Simulation summary

Sr3Te2Br2 [I213] was studied in r²SCAN+rVV10, where its magnetic moment equals 0.00 μB/atom.
LiY6Mg22 [R3m] was studied in r²SCAN, where its magnetic moment equals 0.00 μB/atom.
HgVO3 [P1] was studied in r²SCAN+rVV10, where its magnetic moment equals 0.00 μB/atom.
CdS2 [Pbca] was studied in r²SCAN+rVV10, where its magnetic moment equals 0.00 μB/atom.